PET-OMAD-S (machine-learned potential) predicts that As3HgZn4 (space group R-3m, no. 166) has a bulk modulus of 55 GPa.
PET-OMat-S (machine-learned potential) predicts that V4Mo (space group R-3m) has a bulk modulus of 183 GPa.